According to PBEsol ΔSCF on r2SCAN+rVV10 geometries, a surface Ti atom (bonded to 6 O, and to O of the adsorbate; 3.9 Å below the adsorbate-free surface's top heavy atom) beside adsorbed atomic O on hydroxylated anatase TiO2(001), with 4.7 terminal OH per nm² (coverage 0.78 per nm²) (remark: the real surface's full reconstruction is left out; a bond of the surface opens; less sure for a transition metal in a compound) has a Ti 2p3/2 CLS relative to the substrate component of -0.08 eV.
According to HSE06 ΔSCF on r2SCAN+rVV10 geometries, a surface O atom (bonded to 3 Al; accepting an H bond from O; 2.9 Å below the adsorbate-free surface's top heavy atom) beside intact adsorbed octafluorocyclobutane on amorphous Al2O3 with 7.2 OH per nm² (coverage 0.90 per nm²) (remark: its lab check passed, but had no case like this; one small patch, and a learned potential made the glass; the surface is metastable, as it has a lower form; a bond of the surface opens) has an O 1s BE (vs. E_vac of the adsorbate-free surface, one-point calibration to experiment) of 535.80 eV and an O 1s CLS relative to the substrate component of -0.20 eV.
According to r2SCAN on r2SCAN+rVV10 geometries, a freestanding HfO2 membrane with (101) faces and 6 cation layers, derived from the tetragonal P42/nmc polymorph (indexed on a 3.6 × 3.6 × 5.2 Å cell, with 2 H2O taken up on each face, doped with 2 Y for Hf and 1 O vacancy per 45 Å² cell, dopants in the second cation layer at the face with the lower vacuum level before doping) (remark: not checked against measurements; sensitive to the arrangement of H) has a dopant-induced change in the vacuum energy difference across the slab (surface with higher E_vac before doping minus the opposite surface) of 1.30 eV.
According to r2SCAN on HSE06 geometries, Al on Si's site next to B on Si's site in Si2N2O [Cmc21] (charge +1, spin 3/2, about C1 symmetry, nucleus: N with 2 Si at 1.77 Å and 1 Al at 1.90 Å, 2.99 Å from the atom with the most spin) has a quadrupolar coupling constant CQ for nitrogen-14 of 3.50 MHz and a ∫(ρ↑ − ρ↓) dV over the atom's Voronoi cell of 0.634 electrons.